Bi3LaO6 (#2), non-spin-polarized | r2SCAN+rVV10 | E_f: -1.95 eV atom⁻¹
Os3Zr3Si2B (#189) | r2SCAN | E_f: -0.82 eV atom⁻¹
Zn3AlSb3 (P-4m2) | r2SCAN+rVV10 | total magnetic moment per atom: 0.00 μ_B/atom
Fe5Mn4 (#139) | r2SCAN | shear modulus G: 61 GPa | Young's modulus: 151 GPa
BiFe3 (#194), (21-30) face | r2SCAN | E_surf: 0.81 J/m2
IrTeF7 (#5) | r2SCAN+rVV10 | average volume per atom: 14.8 A^3/atom
BaZrSe2S (Pnma) | r2SCAN+rVV10 | shear modulus G: 31 GPa | Young's modulus: 78 GPa
RuGe2 (#12), (111) face | r2SCAN | E_surf: 1.35 J/m2
NiTa2O4Se2 (#15) | r2SCAN | maximum magnetic moment on an individual atom: 1.31 Bohr magnetons | magnetisation μ0M: 0.00 T | min(E_non-FM) − EFM: -91 meV per magnetic atom
Sn7Ge3 (#139) | r2SCAN | calculated density: 6.77 g/cc | energy relative to competing phases: 231 meV per atom | atomization energy per atom: 3.22 eV atom⁻¹ | total DOS at the Fermi energy: 0.50 per eV per atom
2H-CuYO2 | HSE06 | calculated direct gap Eg^dir: 4.06 eV
MnNbAs (#62), (013) face | r2SCAN | E_surf: 1.52 J/m2
NiTi2B3 (#47) | r2SCAN | compression modulus: 236 GPa
Hg3BeS4 (P2/c) | r2SCAN+rVV10 | average volume per atom: 21.6 A^3/atom
NbAlInTe5 (#2) | r2SCAN+rVV10 (remark: the magnetic order is undecided) | maximum magnetic moment on an individual atom: 0.64 Bohr magnetons | magnetisation μ0M: 0.04 T | modulus of the electron spin polarization P(EF): 40 % | min(E_non-FM) − EFM: 0.0 meV per magnetic atom
Ru2CuO6 (#71) | r2SCAN+U | total magnetic moment per atom: 0.00 μ_B/atom
CuAu-type PtNi, double counting: fixed, bands: r2scan, kelvin: 600 | r2SCAN+DMFT at 600 K with a fixed double counting, paramagnetic | gap in the paramagnetic DMFT spectral function: 0.0 eV | largest long-lived local moment along one axis in paramagnetic DMFT: 0.28 Bohr magnetons | largest DMFT instantaneous on-site magnetic moment (z component): 1.05 Bohr magnetons [measured: Pt0.5Ni0.5 (alloy, disordered fcc, Fm-3m): band gap 0 eV (a metal, no gap)]
WTaNaN4 (#31) | r2SCAN | average volume per atom: 14.6 A^3/atom
WNaSi2 (#63) | r2SCAN | average volume per atom: 19.8 A^3/atom
Pt2Rb9C4I5 (#12) | r2SCAN+rVV10 | calculated density: 3.95 g/cc | energy relative to competing phases: 42 meV per atom | atomization energy per atom: 3.77 eV atom⁻¹
Mn4LuSi2 (#136), (211) face | r2SCAN | WF: 4.12 eV
Cu2CoSe3 (P-3) | r2SCAN+rVV10 | average volume per atom: 17.4 A^3/atom
Pd4AgNa7Te8 (#8) | r2SCAN+rVV10 | calculated density: 5.45 g/cc | atomization energy per atom: 3.14 eV atom⁻¹
K3Rb3P2 (#156) | r2SCAN | calculated bandgap: 0.43 eV